Computed values

Compound  Space group  Case  Functional  Result
Co$_2$AlSi$_2$  #164  cobalt-site ruthenium (Ru$_{Co}$), 1 out of 12  r2SCAN  unit-cell edge length a 3.912 Å; unit-cell edge length c 4.621 Å; average of the 11 shortest interatomic distances from the doping site 2.519 Å; relative change in mean atomic volume 1.763 %
CaPtIn$_5$  #123  platinum-site zinc (Zn$_{Pt}$), 1 out of 4  r2SCAN  unit-cell edge length a 4.721 Å; unit-cell edge length c 7.540 Å; average of the 8 shortest interatomic distances from the doping site 2.831 Å; relative change in mean atomic volume 1.100 %
Ga$_2$SiS  #122  gallium-site zinc (Zn$_{Ga}$), 1 out of 20  r2SCAN  unit-cell edge length a 5.541 Å; unit-cell edge length c 11.20 Å; average of the 4 shortest interatomic distances from the doping site 2.403 Å; relative change in mean atomic volume -0.172 %
MoAl  #227  -  r2SCAN  unit-cell edge length a 6.199 Å
Sc3S2  R-3c  -  r2SCAN  unit-cell edge length a 6.231 Å; unit-cell edge length c 17.77 Å; ρ$_{calc}$ 3.319 g/cm3; average nearest-neighbor distance 2.510 Å; separation of the closest pair of atoms 2.510 Å
VPt6Pd  P4/mmm  -  PBEsol  unit-cell edge length a 3.878 Å; unit-cell edge length c 7.766 Å
ScZrBi  #139  zirconium-site niobium (Nb$_{Zr}$), 1 out of 10  r2SCAN  unit-cell edge length a 4.228 Å; unit-cell edge length c 16.15 Å; average of the 12 shortest interatomic distances from the doping site 3.156 Å; relative change in mean atomic volume -0.742 %
AgCuAu$_2$Sn$_2$  #12  -  PBEsol  unit-cell edge length a 5.799 Å; length of lattice vector b 13.35 Å; unit-cell edge length c 5.827 Å